{"compound": "monoclinic ordered Ta0.25Nb0.75P", "space_group": "C2/m", "method": "r²SCAN", "average nearest-neighbor distance at the 6-coordinate P site [angstrom]": 2.546}
{"compound": "trigonal Li2F", "space_group": "P-3m1", "system": "ε_[11-20] = +0.8%, uniaxial", "method": "PBEsol", "unit-cell parameter a [angstrom]": 2.853, "c lattice constant [angstrom]": 5.019, "density [g cm⁻³]": 1.535, "average nearest-neighbor distance [angstrom]": 2.011, "minimum distance from Li to its nearest neighbors [angstrom]": 2.011, "distance from Li to its farthest first-shell neighbor [angstrom]": 2.025}
{"compound": "tetragonal ordered Zr0.5Hf0.5O2", "space_group": "I-4m2", "system": "+3% isotropic strain within the (001) plane", "method": "HSE06@PBE", "computed smallest valence-to-conduction band gap at the same k-point [eV]": 6.018}
{"compound": "tetragonal WTaC2", "space_group": "P4/mmm", "method": "LDA", "volume per atom [Å³ per atom]": 10}